TaTiCo6 [Pmm2, #25] | MACE-MPA-0 (machine-learned potential) | bulk modulus B: 198 GPa
TaAsTe [Immm] | r2SCAN | heat of formation: -0.38 eV atom⁻¹